{"compound": "HfSiO4", "space_group": "I4_1/amd, no. 141", "system": "vanadium-on-silicon substitution", "method": "r²SCAN", "V–O nearest-neighbour bond length for charge +1 [Å]": 1.70, "displacement of V from the lattice site in charge state +1 [Å]": 0.00, "V–O nearest-neighbour bond length for charge 0 [Å]": 1.77, "displacement of V from the lattice site in charge state 0 [Å]": 0.00, "V–O nearest-neighbour bond length for charge -1 [Å]": 1.84, "displacement of V from the lattice site in charge state -1 [Å]": 0.00}
{"compound": "cubic Sc2O3", "space_group": "Ia-3", "system": "vanadium (V, which isn't a vacancy) on Sc's site, on the 24d site with 6 O neighbours at a mean 2.12 Å", "method": "r²SCAN", "V–O nearest-neighbour bond length for charge +1 [Å]": 1.90, "displacement of V from the lattice site in charge state +1 [Å]": 0.02, "V–O nearest-neighbour bond length for charge -1 [Å]": 2.11, "displacement of V from the lattice site in charge state -1 [Å]": 0.02}